Calculated properties

compound & case & functional & remark & result \\
\hline
H diffusion along the coincidence interface of Ru(0001) with O-terminated α-quartz SiO2(0001) & matched at 13:4 surface cells, rotated by 13.9°, SiO2 strained by -0.9% and -0.9% & RPBE & the same calculation in r2SCAN missed its lab check; an idealized interface & E(substitutional H) − E(most stable H state there) 1.16 eV \\
hydrogen diffusion along the Σ=13 (510)[001] symmetric tilt boundary of body-centred cubic Mo & - & r2SCAN & this method missed its lab check & E(substitutional H) − E(most stable H state there) 1.31 eV; interstitial H energy relative to the most stable H site there 0.00 eV \\
diffusion of H atoms along the Σ5 (210) symmetric tilt grain boundary ([001] tilt axis) in bcc Nb & - & PBEsol & the same calculation in r2SCAN missed its lab check & E(substitutional H) − E(most stable H state there) 1.01 eV; interstitial H energy relative to the most stable H site there 0.00 eV \\
H diffusing along the (11$\bar{2}$3)[1$\bar{1}$00] STGB of hcp Ru & - & r2SCAN & this method missed its lab check & E(substitutional H) − E(most stable H state there) 1.31 eV; interstitial H energy relative to the most stable H site there 0.00 eV \\
H diffusion along the Σ9 (114)[1-10] symmetric tilt grain boundary in fcc Rh & - & PBEsol & the same calculation in r2SCAN missed its lab check & E(substitutional H) − E(most stable H state there) 1.34 eV; interstitial H energy relative to the most stable H site there 0.00 eV \\
intragranular diffusion of H in bulk Al & - & PBEsol & the same calculation in r2SCAN missed its lab check & E(substitutional H) − E(most stable H state there) 0.42 eV; interstitial H energy relative to the most stable H site there 0.00 eV \\